1. gaseous [Zr(OiPr)4]2: PBE0-D3(BJ) shortest Zr-O bond length (center to ligand) 1.930 Å, upper end of the range of central Zr to ligand O distances 2.233 Å, q_IAO of the central Zr 1.59 e, Bader charge of the central Zr atom 2.67 e, M···M distance (M = central atom) 3.553 Å
2. gaseous Zr(OMe)4(CO), name: carbonyltetramethoxozirconium: ωB97X-D3(BJ) center-to-ligand d_min(Zr–O) 1.927 Å, longest Zr–O distance from the central atom to a ligand 1.938 Å, zirconium–carbon distance (centre to ligand) 2.970 Å, smallest angle between Zr–C and Zr–O bonds at the same Zr atom 67 degrees, largest angle subtended at Zr by C and O 174 degrees, narrowest O–Zr–O angle 106 degrees
3. zirconium oxide (space group #137), tetragonal structure, in shear on (011) along [100], other stresses relaxed: DFT (r2SCAN) shortest Zr–O bond length at peak stress among bonds present in the unstrained crystal 2.06 Å, maximum Zr–O bond length at peak stress (bonds as defined in the unstrained crystal) 2.55 Å